Calculated properties

According to DFT (r2SCAN), Fr2NaInI6 (Fm-3m) has an electronic part of the relative permittivity at the r²SCAN level of 3.87. At the DFT (r2SCAN) level, La$_2$MgO$_4$ (P4$_2$/ncm) shows an electronic part of the relative permittivity at the r²SCAN level of 4.44.